Calculations on interstitial phosphorus (Pᵢ) diffusion in θ-alumina (-1 charge state) with r²SCAN (remark: The lowest form's or the saddle's largest moves, in the smaller cell and then in HSE06, add up to over 0.8 Å, so HSE06's value is less sure) yield an energy barrier for migration along [0 1 0] of 0.61 eV and an upper-bound migration energy Em parallel to the (2 0 1̄) plane of 3.33 eV.